DFT results

Li3LaSbAs (P2/m) was studied in DFT (r2SCAN), where its E_f equals -1.09 eV/atom.